First-principles data

When an O atom (bonded to 4 In; 3.75 Å from the defect) at interstitial H (charge +1; as a hydroxyl; nearest metals In at 2.5 Å, Ga at 2.6 Å, In at 2.7 Å, In at 2.7 Å and In at 2.8 Å) in amorphous In-Ga-Zn oxide (In:Ga:Zn = 3:1:1) is calculated with HSE06 on r2SCAN geometries (remark: such values missed their lab check; a learned potential made the glass), the NQCC C_Q for ¹⁷O is -1.98 MHz. When an O atom (bonded to 2 In and 1 Ga at 1.84 to 2.28 Å) in amorphous In-Ga-Zn oxide (In:Ga:Zn = 2:1:3) (defect-free, quenched sample 2) is calculated with HSE06 on r2SCAN geometries (remark: such values missed their lab check; a learned potential made the glass; the sign means little, as η is near 1), the NQCC C_Q for ¹⁷O is -4.12 MHz. We ran r2SCAN+rVV10 on wurtzite AlN with O on 6.25% of the anion sites and compensating vacancies on 2.08% of the cation sites ((0001) film at +1% biaxial strain, Al47N45O3 cell) (remark: this method missed its lab check) and found that its ε∞ (E ⊥ c) is 4.11 and its optical dielectric constant along the c-axis is 4.27. We ran LAK on r2SCAN geometries on an O atom (bonded to 2 In and 1 Zn; 2.98 Å from the defect) at an O vacancy (charge 0; the missing O was bonded to 3 In and 1 Zn; nearest metals In at 1.8 Å, Zn at 1.8 Å, In at 2.5 Å, In at 3.1 Å and Zn at 3.6 Å) in amorphous indium gallium zinc oxide with an atomic ratio of In:Ga:Zn = 4:2:3 (remark: such values missed their lab check; a learned potential made the glass; the sign means little, as η is near 1) and found that its NQCC C_Q for ¹⁷O is -3.15 MHz. When gaseous C5F10O⁻ (doublet, anion of: perfluoro(3-methyl-2-butanone)) is calculated with ωB97X-D3(BJ), the zero-point vibrational energy (ZPVE) is 1.669 eV. When a N–Al defect pair (N_O–Al_In) in bixbyite In2O3 (most stable geometry for each charge state) is calculated with HSE06 hybrid DFT (remark: the supercell may bias an open shell's anisotropy; not checked against measurements), the lowest eigenvalue of the elastic dipole tensor in charge state 0 (positive for lattice expansion) is -11.6 eV, the P2 (q = 0), elastic dipole tensor eigenvalue with P1 ≤ P2 ≤ P3 (positive for expansion) is -9.8 eV and the highest principal component of the elastic dipole tensor, P_max (charge state 0, positive for expansion of the host) is -8.6 eV. When the ionizing collision of an electron with a free SnF2I molecule producing SnF2 + I⁺ + 2e is calculated with B2GP-PLYP-D3(BJ)//ωB97X-D3(BJ) (remark: not checked against measurements), the thermochemical threshold at 0 K is 10.79 eV. We ran a collision-limit estimate on ωB97M(2)//PBE0-D3(BJ) on the gas-phase reaction Mo(OH)5 → Mo(OH)4 + OH (remark: not checked against measurements) and found that its upper bound on log10(k∞/s⁻¹) at 200 °C is -21.0, its upper bound on log10(k∞/s⁻¹) at 300 °C is -14.0 and its upper bound on log10(k∞/s⁻¹) at 400 °C is -9.2.